Ca$_3$CdNb$_2$O$_9$ (P$\bar{3}$m1, trigonal) by CHGNet 0.3.0 (machine-learned potential) => softest optical mode frequency at q = 0 (negative if unstable) -209.4 1/cm
C16H12O2 (P21/c) by rVV10 => computed minimum direct energy gap 1.946 eV
Fr$_4$MgP$_2$ (R$\bar{3}$m, rhombohedral) by DFT-r2SCAN => electron band mass 0.21 m_0
Ni3Ir2Co5 (P3m1) by DFT-PBEsol => electronic density of states near the Fermi level (within about 0.2 eV) 1.287 states/eV per atom, spin polarization near the Fermi level -29.99 %, maximum local spin moment 1.713 Bohr magnetons
HfTi3Si2C6 (P3m1) by DFT-r2SCAN => computed VBM–CBM gap 1.0 eV
U3Si2C2 (I4/mmm) by SevenNet-l3i5 (machine-learned potential) => softest optical mode frequency at q = 0 (negative if unstable) 84.88 1/cm
PbCr$_2$O$_5$ (P2$_1$/m, monoclinic) by DFT-r2SCAN (remark: not the ground state) => atomic volume 13 Å³/atom
HfSn2S6, sheet by DFT-HSE06 => computed VBM–CBM gap 1.9 eV
In$_2$Ga$_2$GeO$_8$ (C2/m, monoclinic), -2% (001) biaxial strain by DFT-PBEsol => computed VBM–CBM gap 1.7 eV
RaSr$_2$Pb$_6$As$_6$ (P$\bar{3}$1m, trigonal) by SCAN (remark: doubtful: it includes the strain energy of another functional's geometry) => formation energy -0.5 eV atom⁻¹
PtPd$_8$ (I4/mmm, tetragonal) by DFT-r2SCAN => computed VBM–CBM gap 0.0 eV
Zr$_8$MnNi (C2/m, monoclinic), uniaxial [010] strain of +1.5% by DFT-r2SCAN => a-axis lattice constant 11.27 Å, unit-cell parameter b 3.316 Å, lattice parameter c 11.00 Å, density 6.823 g cm⁻³, average nearest-neighbour interatomic distance 2.768 Å, shortest bond length from Mn to its first coordination sphere 2.694 Å
WTi$_2$Al$_3$ (Amm2, orthorhombic), uniaxial [001] strain of +2.4% by HSE12s => electronic density of states near the Fermi level (within about 0.2 eV) 0.452 states/eV per atom
trirutile-type Li$_2$TiF$_6$, pressure: 6 GPa by GW (G0W0 from HSE06) => computed VBM–CBM gap 9.6 eV
half-Heusler TiPtGe (F$\bar{4}$3m, cubic), +1.2% (110) biaxial strain by DFT-r2SCAN => atomic volume 18 Å³/atom
SiH8 (I-4m2), at 1 GPa by HSE06+D3 (remark: doubtful: two programs disagree under rev-vdW-DF2) => a-axis lattice constant 5.043 Å, lattice parameter c 6.994 Å
HfIr (P4/mmm, tetragonal) by mBEEF => electronic density of states near the Fermi level (within about 0.2 eV) 0.696 states/eV per atom, mean carrier speed at the Fermi energy 5.462 10⁵ m/s
Zr$_3$SSe$_2$Te$_3$ (P3m1, trigonal) by SCAN => electronic density of states near the Fermi level (within about 0.2 eV) 0.134 states/eV per atom
Sr$_3$Ca$_3$HfO$_8$ (C2/m, monoclinic), uniaxial [001] strain of +1% by DFT-PBEsol => atomic volume 16 Å³/atom
Mn$_3$Si (Pm$\bar{3}$n, cubic) by DFT-r2SCAN (remark: doubtful: the run may have ended in a false, metastable or unconverged electronic or spin state) => formation energy -0.1 eV atom⁻¹; vs lab value: Mn3Si (Fm-3m): formation enthalpy = -137 kJ/mol (298 K)
ilmenite-type ZnTiO$_3$ (R$\bar{3}$, rhombohedral) by DFT-HSE06 => computed minimum direct energy gap 4.775 eV; vs lab value: band gap = 3.1 eV
MgZn$_3$SeTe$_3$ (P3m1, trigonal), constrained to the MgCd$_3$SeTe$_3$ lattice by AK13 => computed VBM–CBM gap 1.5 eV
ZrTiGe$_2$O$_8$ (I$\bar{4}$, tetragonal), -1.2% (001) biaxial strain by rigid-ion Morse (force field) => ΔE vs. the undeformed cell 5.531 meV/atom, mean in-plane stress σ$_∥$ (positive = tensile) -6.943 GPa
MgPt$_6$Ga (P4/mmm, tetragonal) by AM05 (remark: doubtful: it includes the strain energy of another functional's geometry) => formation energy -0.5 eV atom⁻¹